PBEsol run on monoclinic La3 Sb2 Se2 Y1 in Pm, no. 6 finished: isotropic aggregate VP = 4.239 km s⁻¹, polycrystalline shear wave velocity = 2.367 km s⁻¹, ΘD (elastic) = 254.7 K
PET-OMAD-S (machine-learned potential) run on cubic Ge1 Li1 Rh1 Ti1 in F-43m, no. 216 finished: isotropic aggregate VP = 5.669 km s⁻¹, polycrystalline shear wave velocity = 2.971 km s⁻¹, ΘD (elastic) = 416.2 K
PBEsol run on orthorhombic C2 N1 V1 W2 in Amm2, no. 38 finished: isotropic aggregate VP = 7.611 km s⁻¹, polycrystalline shear wave velocity = 4.633 km s⁻¹, ΘD (elastic) = 714.4 K
PBEsol run on orthorhombic Cr1 Pd2 Zn1 in Fmmm, no. 69 finished: isotropic aggregate VP = 5.036 km s⁻¹, polycrystalline shear wave velocity = 2.600 km s⁻¹, ΘD (elastic) = 360.1 K
PBEsol run on monoclinic Al1 As3 Ga3 Sb1 in Pm, no. 6 finished: isotropic aggregate VP = 4.786 km s⁻¹, polycrystalline shear wave velocity = 2.741 km s⁻¹, ΘD (elastic) = 313.9 K
PET-OMAD-S (machine-learned potential) run on cubic Au1 Mg1 Sc2 in Fm-3m, no. 225 finished: isotropic aggregate VP = 4.416 km s⁻¹, polycrystalline shear wave velocity = 2.342 km s⁻¹, ΘD (elastic) = 288.0 K
PBEsol run on tetragonal Cd1 Hg2 S4 Zn1 in I-4, no. 82 finished: isotropic aggregate VP = 3.827 km s⁻¹, polycrystalline shear wave velocity = 1.792 km s⁻¹, ΘD (elastic) = 209.8 K
PET-OMAD-S (machine-learned potential) run on monoclinic Al1 In4 P2 Sb3 in Cm, no. 8 finished: isotropic aggregate VP = 3.978 km s⁻¹, polycrystalline shear wave velocity = 2.125 km s⁻¹, ΘD (elastic) = 229.0 K
PBEsol run on Mg2HgZnTeSe3 in Pmm2 finished: isotropic aggregate VP = 3.696 km s⁻¹, polycrystalline shear wave velocity = 1.769 km s⁻¹, ΘD (elastic) = 196.5 K
LDA run on Si3Ge2Sn in Imm2 finished: isotropic aggregate VP = 5.874 km s⁻¹, polycrystalline shear wave velocity = 3.524 km s⁻¹, ΘD (elastic) = 412.5 K
PBEsol run on TaW2N3 in Cm finished: isotropic aggregate VP = 6.444 km s⁻¹, polycrystalline shear wave velocity = 3.579 km s⁻¹, ΘD (elastic) = 546.6 K
PBEsol run on orthorhombic Al1 As1 Ga2 P2 in Imm2, no. 44 finished: isotropic aggregate VP = 5.992 km s⁻¹, polycrystalline shear wave velocity = 3.449 km s⁻¹, ΘD (elastic) = 413.1 K
PBEsol run on Ru3TiAl2 in P-3m1 finished: isotropic aggregate VP = 6.734 km s⁻¹, polycrystalline shear wave velocity = 3.681 km s⁻¹, ΘD (elastic) = 513.3 K
PBEsol run on orthorhombic Ga1 In4 P5 in Imm2, no. 44 finished: isotropic aggregate VP = 4.989 km s⁻¹, polycrystalline shear wave velocity = 2.744 km s⁻¹, ΘD (elastic) = 314.5 K
PET-OMat-S (machine-learned potential) run on cubic Ag1 Ga7 in Fm-3m, no. 225 finished: isotropic aggregate VP = 3.094 km s⁻¹, polycrystalline shear wave velocity = 0.938 km s⁻¹, ΘD (elastic) = 119.7 K
PET-OMAD-S (machine-learned potential) run on cubic Ag3 P1 Se4 in P-43m, no. 215 finished: isotropic aggregate VP = 3.592 km s⁻¹, polycrystalline shear wave velocity = 1.539 km s⁻¹, ΘD (elastic) = 178.7 K
MACE-MPA-0 (machine-learned potential) run on cubic Bi1 K2 O6 Ta1 in Fm-3m, no. 225 finished: isotropic aggregate VP = 6.006 km s⁻¹, polycrystalline shear wave velocity = 3.631 km s⁻¹, ΘD (elastic) = 491.9 K
PBEsol run on orthorhombic Ge1 Ni5 in Cmmm, no. 65 finished: isotropic aggregate VP = 5.935 km s⁻¹, polycrystalline shear wave velocity = 2.965 km s⁻¹, ΘD (elastic) = 448.8 K
PET-OMat-S (machine-learned potential) run on cubic Os1 P1 Pd1 in F-43m, no. 216 finished: isotropic aggregate VP = 5.232 km s⁻¹, polycrystalline shear wave velocity = 2.633 km s⁻¹, ΘD (elastic) = 358.4 K
PET-OMAD-S (machine-learned potential) run on ScNbW4 in F-43m finished: isotropic aggregate VP = 4.922 km s⁻¹, polycrystalline shear wave velocity = 2.530 km s⁻¹, ΘD (elastic) = 324.9 K
PET-OMAD-S (machine-learned potential) run on PtAlSn in F-43m finished: isotropic aggregate VP = 4.027 km s⁻¹, polycrystalline shear wave velocity = 1.740 km s⁻¹, ΘD (elastic) = 217.7 K
PET-OMAD-S (machine-learned potential) run on IrCd2 in Fm-3m finished: isotropic aggregate VP = 3.500 km s⁻¹, polycrystalline shear wave velocity = 1.264 km s⁻¹, ΘD (elastic) = 155.8 K
PBEsol run on CrCo5 in Cmmm (remark: doubtful) finished: isotropic aggregate VP = 6.534 km s⁻¹, polycrystalline shear wave velocity = 3.803 km s⁻¹, ΘD (elastic) = 577.1 K
r2SCAN run on orthorhombic As1 Co4 Eu2 P3 in Amm2, no. 38 (remark: doubtful: it relaxed to a cell whose proportions differ from the given one's by over 8%) finished: isotropic aggregate VP = 3.928 km s⁻¹, polycrystalline shear wave velocity = 2.220 km s⁻¹, ΘD (elastic) = 293.2 K